amorphous-phase Ga2O3, Ga atom (neighbours O at 1.86, 1.87, 1.88 and 1.92 Å; nearest metal Ga at 2.87 Å; 2.36 Å from the defect) at an O vacancy holding two H (charge +1; as one H on metal and a hydroxyl; the missing O was bonded to 3 Ga; nearest metals Ga at 2.0 Å, Ga at 2.2 Å, Ga at 2.6 Å, Ga at 2.7 Å and Ga at 2.9 Å) by LAK on r2SCAN geometries (remark: not checked against measurements; a learned potential made the glass; the isotropic part lacks core polarization; this form is never the stable one in HSE06) → ⁶⁹Ga isotropic hyperfine coupling constant 180 MHz, ⁶⁹Ga hyperfine tensor eigenvalue closest to zero 168 MHz, intermediate-magnitude principal value of the ⁶⁹Ga hyperfine tensor 172 MHz, largest-magnitude principal value of the ⁶⁹Ga hyperfine tensor 201 MHz
a-InGaZnO (In:Ga:Zn = 1:4:1), Ga atom (neighbours O at 1.80, 1.80, 1.89 and 1.89 Å; nearest metal Ga at 3.06 Å; 4.73 Å from the defect) at an O vacancy (charge +1; the missing O was bonded to 1 In, 1 Ga and 1 Zn; nearest metals In at 2.0 Å, Ga at 2.1 Å, Zn at 2.2 Å, Ga at 3.3 Å and Ga at 3.7 Å) by HSE06 on r2SCAN geometries (remark: not checked against measurements; a learned potential made the glass; this method's Ga and In couplings were 30 to 70% too small in two measured radicals; the isotropic part lacks core polarization; this form is never the stable one in HSE06) → ⁶⁹Ga isotropic hyperfine coupling constant 52.8 MHz, ⁶⁹Ga hyperfine tensor eigenvalue closest to zero 50.4 MHz, intermediate-magnitude principal value of the ⁶⁹Ga hyperfine tensor 50.6 MHz, largest-magnitude principal value of the ⁶⁹Ga hyperfine tensor 57.3 MHz
amorphous Ga-Zn oxide (Ga:Zn = 5:1), Ga atom (neighbours O at 1.81, 1.82, 1.83 and 1.92 Å; nearest metal Ga at 2.87 Å; 3.07 Å from the defect) at an O vacancy (charge +1; the missing O was bonded to 2 Ga and 1 Zn; nearest metals Ga at 1.9 Å, Ga at 1.9 Å, Zn at 2.6 Å, Ga at 3.1 Å and Ga at 3.3 Å) by r2SCAN (remark: not checked against measurements; a learned potential made the glass; this method's Ga and In couplings were 30 to 70% too small in two measured radicals; the isotropic part lacks core polarization; this form is never the stable one in HSE06) → ⁶⁹Ga isotropic hyperfine coupling constant -33.5 MHz, ⁶⁹Ga hyperfine tensor eigenvalue closest to zero -32.7 MHz, intermediate-magnitude principal value of the ⁶⁹Ga hyperfine tensor -33.2 MHz, largest-magnitude principal value of the ⁶⁹Ga hyperfine tensor -34.5 MHz
a-GaZnO (Ga:Zn = 2:1), Ga atom (neighbours O at 1.81, 1.81, 1.92 and 1.93 Å; nearest metal Zn at 2.85 Å; 3.94 Å from the defect) at an O vacancy (charge +1; the missing O was bonded to 2 Ga and 1 Zn; nearest metals Zn at 1.6 Å, Ga at 1.7 Å, Ga at 2.7 Å, Ga at 3.2 Å and Ga at 3.5 Å) by HSE06 on r2SCAN geometries (remark: not checked against measurements; a learned potential made the glass; this method's Ga and In couplings were 30 to 70% too small in two measured radicals; the isotropic part lacks core polarization; this form is never the stable one in HSE06) → ⁶⁹Ga isotropic hyperfine coupling constant -8.3 MHz, ⁶⁹Ga hyperfine tensor eigenvalue closest to zero -7.9 MHz, intermediate-magnitude principal value of the ⁶⁹Ga hyperfine tensor -8.4 MHz, largest-magnitude principal value of the ⁶⁹Ga hyperfine tensor -8.7 MHz